Calculated properties

Task: estimate the r2SCAN+rVV10 result for rhombohedral Al1 P1 Se3 (R-3).
Answer: formation energy -0.38 eV per atom

Q: What does DFT-PBE give for willemite-II Si3N4 (I-43d) (-3% uniaxial strain along [001])?
A: The energy relative to the unstrained cell is 6.666 meV/atom and the uniaxial stress, positive in tension is -7.184 GPa.

Task: estimate the DFT-r2SCAN result for monoclinic Cd3 Mg3 Se8 Zn2 (Pm).
Answer: mean distance from the Se site to its 4 nearest neighbours 2.576 Å

Task: estimate the DFT-PBEsol result for trigonal C8 Si7 Sn1 (P3m1) (uniaxial ε_[0001] = -3%, ε⊥ = 0).
Answer: energy relative to the unstrained cell 16.51 meV/atom and uniaxial stress, positive in tension -16.34 GPa

Task: estimate the DFT (LDA) result for TiS2 (Pa-3).
Answer: elastic Debye temperature 406.4 K
Measurements on TiS2 (P-3m1) find a Debye temperature of 234 K (calorimetric, from T^3 term below 7 K, low-temperature heat capacity).

Task: estimate the DFT-PBE result for a 2D slab of Ge1 S4 Sn1 (at the lattice parameters of SnGeSe4).
Answer: ionization potential 6.85 eV

Task: estimate the DFT-PBEsol result for orthorhombic Cd3 S2 Te1 (Cmc2_1) (uniaxially strained by +1.2% along [100]).
Answer: volume 27.7 Å³ per atom

Task: estimate the DFT-PBE result for cubic Al1 Hf1 Zr2 (Fm-3m).
Answer: volume 20.9 Å³ per atom